DFT results

| Crystal | Space group | Case | Theory | Remark | Result |
|---|---|---|---|---|---|
| bare Au(111) surface | - | ordered monolayer of the alcohol C4H10O (R-OH → RO* + ½ H2, R = butyl) | optB88-vdW on rev-vdW-DF2 geometries | this kind of calculation missed its lab check; without the herringbone reconstruction | packing density with the lowest energy per molecule (out of 3.92, 4.58 and 5.49) 4.58 molecules/nm² |
| amorphous mixed oxide of indium, gallium and zinc in the atomic proportions 1:2:1 | - | O atom (bonded to 3 Ga; 3.85 Å from the defect) at interstitial H (charge +1; as a hydroxyl; nearest metals Ga at 2.5 Å, Ga at 2.5 Å, Zn at 2.9 Å, In at 3.0 Å and In at 3.9 Å) | HSE06 on r2SCAN geometries | such values missed their lab check; a learned potential made the glass | quadrupole coupling C_Q of ¹⁷O 5.99 MHz |
| SiH$_3$N(CH$_3$)$_2$* → N(CH$_3$)$_2$* + SiH$_3$* on the (100) face of CoSi, Co/Si-terminated, with 1.3 iPr-amd nm⁻² preadsorbed | - | 1.56 nm² cell, iPr-amd: N,N'-diisopropylacetamidinate | harmonic transition-state theory on r2SCAN+rVV10//rev-vdW-DF2 | the same calculation in rev-vdW-DF2 missed its lab check on clean surfaces' barriers; it may split as it lands; the program warned about an electronic state; only an estimate, as no saddle converged; the slab's lower magnetic state isn't used; may be too fast, as any rise to the separated fragments isn't counted | log10 of the forward rate constant in s⁻¹ (200 °C) 1.0; log10 of the forward rate constant in s⁻¹ (300 °C) 3.1; log10 of the forward rate constant in s⁻¹ (400 °C) 4.6 |
| AlN | - | substitutional Ca on the Al site adjacent to the H interstitial (Ca$_\text{Al}$–H$_\text{i}$), most favourable atomic arrangement for each defect charge | HSE06 hybrid DFT | not checked against measurements | transition level above the valence band top at a hydrostatic volume change of -1.5% (+1/0) 0.499 eV; transition level above the valence band top at a hydrostatic volume change of +1.5% (+1/0) 0.505 eV; transition level above the valence band top at -2% biaxial strain in the (001) plane (+1/0) 0.698 eV; transition level above the valence band top at +2% biaxial strain in the (001) plane (+1/0) 0.309 eV; transition level above the valence band top at -1% strain under uniaxial stress along [100] in the most favourable orientation (+1/0) 0.542 eV; transition level above the valence band top at +1% strain under uniaxial stress along [100] in the most favourable orientation (+1/0) 0.466 eV |
| (111)-oriented SrF$_2$ surface | - | reaction Sr* + 2 F* + HCOOH(g) → Sr vacancy + SrF(HCOO)(g) + HF(g) at a top Sr atom (originally bonded to 7 F), 1.29 nm² surface cell | r2SCAN+rVV10 | this method missed its lab check on which materials etch | overall reaction energy per atom removed 6.38 eV |
| Ti$_2$AlC | P6$_3$/mmc | substitutional Zr on the Al site (ZrAl) | r2SCAN meta-GGA | - | Bader charge of Zr 0.17 e; magnetic moment of Zr 0.29 μB; relaxation volume 4.3 Å³; shortest Zr-Ti distance 2.91 Å; shortest Zr-Al distance 3.08 Å |
| pseudomorphic Si$_{0.5}$Ge$_{0.5}$/Si(001) | - | Ge vacancy (charge -2; 0.7 Å into the Si0.5Ge0.5 from the interface; nearest its centre are Si at 1.0 Å, Si at 2.1 Å and Si at 2.1 Å) in a stack | PBEsol on HSE06 geometries | atoms' shifts narrowly missed their lab check; one small model of the interface | initial-state Si 2p binding-energy shift caused by the defect (one atom 4.4 Å from the defect's centre) -0.34 eV |
| HfZrO$_4$ | Pc | substitutional Sr on the Hf site adjacent to the H interstitial (Sr$_\text{Hf}$–H$_\text{i}$), ordered alloy, ground-state structure in each charge state | r2SCAN meta-GGA | not checked against measurements | relaxation volume (charge -3, Fermi level at the valence band top) 17.5 Å³; relaxation volume (charge -3, Fermi level at the conduction band bottom) 11.3 Å³; slope of the formation energy with tensile biaxial strain in the (001) plane (charge -3, Fermi level at the valence band top) -199 meV/%; slope of the formation energy with tensile strain under uniaxial stress along [100] (charge -3, Fermi level at the valence band top) -10 meV/% |
| CO/GaN(10-10)-(NH$_2$,H) with one NH$_2$ on every top Ga and one H on every top N | - | non-dissociative adsorption, θ = 1.01 nm⁻² | ωB97M-V//r2SCAN+rVV10 | not checked against measurements; at best metastable, as a reacted form is lower in r2SCAN+rVV10 | adsorption energy (negative if bound) -0.18 eV |
| amorphous Al2SiO5 | - | reaction Si-O + HCl → Si-Cl + H-O of one molecule with one Si-O bond, at one 1.61 Å bond picked as typical, with the attacked Si bonded to 4 O, and the leaving O to 2 Si at an angle of 144° to the bond, at the transition state | r2SCAN+rVV10 | a learned potential made the glass; other bonds change too | Bader charge of the attacked Si 3.12 e; Bader charge of the leaving O -1.49 e; Bader charge of the molecule's Cl -0.74 e; Bader charge of the transferred H 0.67 e |
| β-Ga2O3 | C2/m | F on O's site next to Li on Ga's site, charge 0, spin 1/2, on the Ga site with 4 O at a mean 1.84 Å and the O site with 3 Ga at a mean 1.91 Å, about C1 symmetry, nucleus: Ga with 4 O at 1.83 to 1.86 Å, 3.33 Å from the atom with the most spin | PBEsol on HSE06 geometries | - | quadrupole coupling eQVzz/h of ⁶⁹Ga 15.7 MHz; net spin on the atom (in its Voronoi cell) -0.001 electrons |
| amorphous mixed oxide of indium, gallium and zinc in the atomic proportions 5:1:6 | - | O atom (neighbours Ga at 1.91 Å (which has 3 O), In at 2.10 Å (5 O), In at 2.20 Å (5 O); 3.1 Å from the defect) at an O vacancy with one H 2.0 Å away (charge -1; as H on metal; the missing O was bonded to 1 In, 1 Ga and 1 Zn; the metals nearest to the vacant site are Zn at 1.6 Å, Ga at 1.7 Å, In at 2.3 Å, Zn at 3.4 Å and In at 3.4 Å) | LAK on r2SCAN geometries | such values missed their lab check; a learned potential made the glass; it may ionize in a larger cell; metals trap two of the electrons, and in HSE06 such forms are almost never as stable as charge +1 | quadrupole coupling C_Q of ¹⁷O -3.76 MHz; field-gradient asymmetry η 0.76 |
| cluster of 5 Mg atoms on the bare TaC(100) surface | - | most stable structure located, not reacted with the substrate | RPBE | the same calculation in r2SCAN+rVV10 missed its lab check; a larger cell may hold a lower, longer shape | binding energy per atom against isolated adatoms (positive if bound) 0.56 eV; energy to detach one atom as an isolated adatom 0.53 eV; energy per atom relative to the bulk metal 0.11 eV; binding energy per atom against free atoms (positive if bound) 1.22 eV; energy to split into adsorbed clusters of 3 and 2 atoms 0.79 eV |
| tungstenite (WS$_2$) | P6$_3$/mmc | substitutional N on the S site adjacent to substitutional Nb on the W site (NS–NbW), 2H polytype, at the measured lattice, charge 0, Cs symmetry, local vibrational mode: the 2nd highest of 5 | r2SCAN meta-GGA | - | harmonic wavenumber 592 cm-1; harmonic wavenumber (¹⁵N in place of ¹⁴N at the defect's N) 573 cm-1 |
| hydroxylated hexagonal La2O3(0001), with 10.0 OH per nm² | - | reaction O-Ta(NMe2)4* + H2O → O-Ta(NMe2)3(OH)* + HNMe2 (co-reactant's ligand exchange; following O-H* + Ta(NMe2)5 → O-Ta(NMe2)4* + HNMe2; the grafted Ta is bonded to one O of the surface), 1.20 nm² cell | transition-state theory on ωB97M-V//r2SCAN+rVV10 | r2SCAN+rVV10 missed its lab check on barriers; a higher saddle may lie on the way; the barrier may be largely the molecule's release from another site | log10 of the rate of crossing the barrier in s⁻¹ (from the gas at 1 Torr, per free site, 100 °C) 1.8; log10 of the rate of crossing the barrier in s⁻¹ (from the gas at 1 Torr, per free site, 200 °C) 1.9; log10 of the rate of crossing the barrier in s⁻¹ (from the gas at 1 Torr, per free site, 300 °C) 2.0; log10 of the rate of crossing the barrier in s⁻¹ (from the gas at 1 Torr, per free site, 400 °C) 2.0; log10 of the rate constant of crossing the barrier in s⁻¹ (from the adsorbed state, 100 °C) 2.4; log10 of the rate constant of crossing the barrier in s⁻¹ (from the adsorbed state, 200 °C) 4.7 |
| α-cristobalite SiO$_2$(101) surface with 4.9 single silanol groups per nm² | - | band of the bend of OH bonded to Si (mixed with the Si-O stretch of OH bonded to Si; motion of the slab's own bonds; the 2nd highest in wavenumber of 3 such; one mode per cell) at the reacting site before the step Hf-O-H* + HfCl4 → Hf-O-HfCl3* + HCl (earlier: HfCl4 binds at O-H and loses Cl as HCl, then H2O replaces the grafted group's Cl with OH, releasing HCl (three times)), cell area 1.6 nm² | DFT (PBEsol) | not checked against measurements | infrared intensity (per cell, field normal to the surface) 5.5 km/mol |
| MoC | P-6m2 | vacancy-mediated migration of Si, Mo-substitutional, in a pair with V_Mo, rich limits at Δμ$_i$ = 0 or zero vacancy formation energy, whichever is reached first, without other compounds | optB86b-vdW on r2SCAN geometries | the same calculation in r2SCAN missed its lab check; diffusion in real samples may be far faster | activation energy of diffusion with equilibrium vacancies (Mo-rich) 8.23 eV; activation energy of diffusion with equilibrium vacancies (C-rich) 7.78 eV |
| initially bare β-Si3N4(10-10), then modified (2 N replaced by 3 O: 3.0 per nm²) | - | recoil ejection of SiO from the surface, kick along the outward normal to the group SiO as a whole with ligands that it shared with its neighbours, which has 1 Si-N, 2 Si-O and 1 O-Si bonds to the surface and whose Si lies 1.04 Å below the highest atom, 1.32 nm² cell at 0 K | r2SCAN+rVV10 on r2SCAN geometries | not checked against measurements | frozen-atom removal energy (to take neutral SiO far away with every atom frozen) 15.66 eV |
| hydroxylated monoclinic HfO2(-111), with 2.3 terminal OH and 2.3 bridging OH per nm² | - | reaction O-H* + SiH(NMe2)3 → O-SiH(NMe2)2* + HNMe2 (first ligand exchange), 1.31 nm² cell | HSE06-D3(BJ)//r2SCAN+rVV10 | not checked against measurements | adsorption energy before reaction (negative if bound) -1.40 eV; reaction energy (from the separated reactants to the separated products, at the best site found) -1.86 eV |
| slab of hexagonal wurtzite Zn$_{0.67}$Mg$_{0.33}$O(0001) in contact on both sides with the (0001) surface of short-circuited ruthenium electrodes | - | 8 cation planes thick, ordered alloy with zigzag chains of the rarer cation, hcp Ru strained to fit the film, abrupt single-domain model, at the interface that the polarization points away from | r2SCAN+rVV10 | not checked against measurements | areal density of contacts from the film's Mg to the electrode's Ru 7.3 per nm²; shortest length of contacts from the film's Mg to the electrode's Ru 2.88 Å; mean length of contacts from the film's Mg to the electrode's Ru 3.10 Å |
| La in place of Si in the a-SiO$_2$ stack between TaN(001) electrodes, with an added 4.0 O/nm² | - | N = 8.0×10¹³ cm⁻², a-SiO$_2$ site coordinated to 4 O, 9.6 Å from the electrode's outermost plane at interface 1 | LAK | one site in one model; the defect moves or rebonds away from this site | charge state at the electrode's Fermi level -1 e; number of Bader electrons that the electrode gains from the defect -0.41; Bader charge of the La atom 2.24 e |
| a shorted capacitor of polar (Pca21) ZrO2 (111) between Ru(0001) electrodes | - | 6 cation planes thick, hcp Ru strained to fit the film, abrupt single-domain model, polarization counted from cubic fluorite, with 1/2 O added and 1/2 H added for each outermost cation at its top interface, polarized away from the top interface, planes counted from the interface that the polarization points away from | r2SCAN+rVV10 | not checked against measurements | mean cation Bader charge in cation plane 1 2.66 e; mean cation Bader charge in cation plane 2 2.69 e; mean cation Bader charge in cation plane 3 2.68 e; mean cation Bader charge in cation plane 4 2.68 e; mean cation Bader charge in cation plane 5 2.68 e; mean cation Bader charge in cation plane 6 2.53 e |
| amorphous mixed oxide of indium, gallium and zinc in the atomic proportions 2:1:2 | - | O atom (bonded to 1 In, 1 Ga and 1 Zn; to 2 In and 1 Ga without the defect; 2.71 Å from the defect) at an O vacancy with one H 2.2 Å away (charge -1; as H on metal; the missing O was bonded to 3 In and 1 Ga; the metals nearest to the vacant site are Ga at 1.6 Å, In at 2.2 Å, In at 2.5 Å, In at 2.5 Å and Ga at 3.4 Å) | r2SCAN meta-GGA | not checked against measurements; a learned potential made the glass; it may ionize in a larger cell; metals trap two of the electrons, and in HSE06 such forms are almost never as stable as charge +1; without the cell's charged background, about 0.2 eV higher per unit of positive charge; with the core hole its sign may differ | initial-state O 1s binding-energy shift (relative to its element's mean in the defect-free film) -0.96 eV; initial-state O 1s binding-energy shift (relative to the same atom without the defect) -0.45 eV |
| zinc-blende ZnS | - | antisite S on the Zn sublattice (SZn), charge state +1, Cs symmetry, close to C2v | r2SCAN meta-GGA | - | mean distance from S to 2 S neighbours (for the defect's S, 64-site cell, one k-point) 2.130 Å; net spin moment 1 μB |
| amorphous mixed oxide of indium, gallium and zinc in the atomic proportions 5:1:3 | - | O atom (neighbours Ga at 1.92 Å (which has 4 O), Zn at 2.04 Å (4 O), Zn at 2.16 Å (5 O), In at 2.25 Å (5 O); 2.76 Å from the defect) at an O vacancy holding one H (charge +1; as H on metal; the missing O was bonded to 2 In and 2 Zn; nearest metals Zn at 1.8 Å, In at 2.2 Å, In at 2.2 Å, Zn at 2.9 Å and Zn at 3.5 Å) | r2SCAN ΔSCF | not checked against measurements; a learned potential made the glass; without the cell's charged background, about 0.2 eV higher per unit of positive charge | core-level O 1s binding-energy shift (relative to its element's mean in the defect-free film) 0.54 eV |
| a single Ag adatom on monolayer WSe2 under 1.5% of biaxial tension | - | - | HSE06//r2SCAN+rVV10 | the same calculation in r2SCAN+rVV10 missed its lab check on barriers | hopping diffusion barrier in the easiest direction 0.044 eV |
| InGaZnO$_4$ with an amorphous structure | - | O vacancy holding one H (charge 0; as H on metal; the missing O was bonded to 2 Ga and 2 Zn; nearest metals Zn at 1.7 Å, Zn at 2.0 Å, Ga at 2.2 Å, Ga at 2.4 Å and Zn at 3.4 Å) | HSE06 on r2SCAN geometries | not checked against measurements; a learned potential made the glass; this form is never the stable one in HSE06 | standard deviation of the whole ESR pattern from In, Ga and H hyperfine splittings 150.3 mT; standard deviation of the whole ESR pattern from In, Ga and H hyperfine splittings (without the nucleus that adds most) 26.8 mT; participation ratio of the spin (as a share of a cell of about 170 atoms) 0.047 |
| elementary step SiI$_2$OCH(CH$_3$)$_2$* → SiIOCH(CH$_3$)$_2$* + I* at the Si/Ti-terminated (0001) surface of Ti$_5$Si$_3$ | - | - | harmonic transition-state theory on RPBE//rev-vdW-DF2 | the program warned about an electronic state; the barrier may be far too high, as the path may not begin at the reactant's lowest pose | log10 of the forward rate constant in s⁻¹ (200 °C) 6.8; log10 of the forward rate constant in s⁻¹ (300 °C) 7.8; log10 of the forward rate constant in s⁻¹ (400 °C) 8.5; log10 of the backward rate constant in s⁻¹ (300 °C, per site at unit coverages) -3.1 |
| amorphous In-Ga-Zn oxide (In:Ga:Zn = 1:1:2) | - | Zn atom (bonded to 5 O; to 4 O without the defect; 3.70 Å from the defect) at an O vacancy holding one H (charge -1; as H on metal; the missing O was bonded to 1 Ga and 2 Zn; nearest metals Zn at 1.6 Å, Ga at 1.7 Å, Zn at 2.1 Å, Zn at 3.2 Å and Ga at 3.3 Å) | r2SCAN meta-GGA | not checked against measurements; a learned potential made the glass; it may ionize in a larger cell; metals trap two of the electrons, and in HSE06 such forms are almost never as stable as charge +1; without the cell's charged background, about 0.2 eV higher per unit of positive charge; with the core hole its sign may differ | initial-state Zn 1s binding-energy shift (relative to its element's mean in the defect-free film) -0.37 eV; initial-state Zn 1s binding-energy shift (relative to the same atom without the defect) -0.10 eV |
| zircon-type HfSiO$_4$ | - | substitutional La on the Hf site adjacent to substitutional Ti on the Hf site (LaHf–TiHf), charge +1, spin 1, about C1 symmetry, nucleus: O with 1 Si at 1.65 Å and 2 Hf at 2.15 to 2.30 Å, 2.23 Å from the atom with the most spin | r2SCAN on HSE06 geometries | - | quadrupole coupling eQVzz/h of ¹⁷O 3.46 MHz; net spin on the atom (in its Voronoi cell) 0.300 electrons |
| aqueous etch step in which water breaks the Si-O bond of the Al-silicate cluster Si(OH)$_3$-OAl(OH)$_2$(H$_2$O) with the aid of H$_3$PO$_4$ | - | 3 extra explicit H2O, [etchant] = 1 M, associative pathway | ωB97M-V/SMD//B3LYP-D4 | this method missed its lab check; includes the metal's uptake of water; the metal may hold too few waters; forms with a further bridge, which can be much lower, were left out | electronic energy of the reactant complex relative to the separated reactants -117.9 kJ/mol; electronic energy of the first transition state relative to the separated reactants (Si-O forms and H transfer) -52.1 kJ/mol; electronic energy of the first intermediate relative to the separated reactants (adduct) -59.6 kJ/mol; electronic energy of the second transition state relative to the separated reactants (H transfer) -23.8 kJ/mol; electronic energy of the second intermediate relative to the separated reactants (adduct) -85.1 kJ/mol; electronic energy of the third transition state relative to the separated reactants (Si-O breaks) -63.5 kJ/mol |
| diffusion of the pair of substitutional F and a vacancy on N sites along the Σ5 (310)[001] symmetric tilt grain boundary in rock-salt TiN | - | - | DFT (PBEsol) | not checked against measurements | segregation energy from the same defect in bulk TiN (negative if bound) -1.91 eV |